| crystal | space group | system | method | remark | result | measured |
|---|---|---|---|---|---|---|
| Ti8CN7 | Fm-3m | dilute limit of Sn doping | r²SCAN | it replaces Ti; with a chemical potential of -2.24 eV for the replaced atom | enthalpy of solution from the pure element 4.59 eV | - |
| Ti3Pb2O8 | C2/m | missing lead atom (VPb) | r2SCAN+rVV10 with HSE06 band edges | further charges may be stable | (2-/2+) transition level above the valence band 0.24 eV; (2-/2+) transition level below the conduction band 2.58 eV | - |
| Heusler CrRu2Ge (111) | - | terminated by a half layer of Ge over Ru | r²SCAN | - | E_vac − EF 4.52 eV | - |
| low quartz (SiO2) | - | magnesium-hafnium pair (MgSi–HfSi) | PBE0 | - | (2-/-) double acceptor level above the valence band 4.02 eV | - |
| CdAs2 | I4122 | hydrogen at an interstitial site (H_i), in the growth that favours it most | r2SCAN+rVV10 with HSE06 band edges | - | formation energy with the Fermi level at midgap 1.22 eV | - |
| Pt3MgO6 | Cmmm | missing oxygen atom (VO), site 8p at 0.21 0.37 0 | DD-RSH-CAM | further charges may be stable | (-/0) acceptor level above the valence band 0.35 eV; (-/0) acceptor level below the conduction band 1.13 eV | - |
| AgHgBr3 | Cmc21 | - | r2SCAN+rVV10 | - | energy cost of exfoliation per unit area (ΔE_exf) 12.9 meV/Å^2; E_exf 38 meV per atom; ionisation energy I of the free-standing layer 6.54 eV; monolayer electron affinity 5.13 eV | - |
| ZnO | - | Ni migration by the interstitial mechanism, wurtzite, charge +2, unpaired electrons: 2 | RPA+ on HSE06's orbitals | this method missed its lab check | barrier height for (0 0 1) in-plane migration 1.32 eV | - |
| GeAsSe | Pnna | - | r2SCAN+rVV10 | - | E_hull 0.0 meV per atom; cohesive energy Ec 3.48 eV/atom; ρ_calc 4.88 g/cm^3 | density 5.03 g/cm³ (X-ray density, X-ray diffraction) |
| Ba2WO3F4 | Cc | O on F's site, site 4a at 0.19 0.08 0.89 | HSE | - | (+/2+) double donor level above the valence band 0.80 eV; (+/2+) double donor level below the conduction band 4.49 eV; (0/+) donor level above the valence band 1.98 eV; (0/+) donor level below the conduction band 3.31 eV; (-/0) acceptor level above the valence band 2.09 eV; (-/0) acceptor level below the conduction band 3.20 eV | - |
| IrCaSr3O6 (10-11) | R-3c | terminated by Sr over O, from the bulk band edges | r²SCAN | - | electron affinity 3.01 eV | - |
| TaGe2 (11-21) | P6222 | terminated by TaGe2 over TaGe2 and TaGe2 | r²SCAN | - | E_surf 1.47 J m-2 | - |
| CaCl2-type PtO2 | - | substitutional chlorine on the oxygen site (ClO), in equilibrium with the phases into which the crystal would decompose | r2SCAN with HSE06 band edges | further charges may be stable | formation energy with the Fermi level at midgap 2.98 eV | - |
| OsY6I10 (010) | P-1 | terminated by I over I and YI, from the bulk band edges | r2SCAN+rVV10 | - | electron affinity 3.87 eV | - |
| NbTaSn2S4 (10-10) | P-6m2 | terminated by Nb over Sn2S4 | r²SCAN | - | E_vac − EF 4.11 eV | - |
| Zr2P2O12Se (001) | Cc | terminated by ZrO over O and, on the other side, terminated by O over Zr | r²SCAN | - | γ_avg 0.95 J m-2; energy of occupied surface states above the valence band maximum 0.83 eV; empty surface state depth below EC 0.27 eV; tensile surface stress averaged over both faces and all in-plane directions 0.1 N/m | - |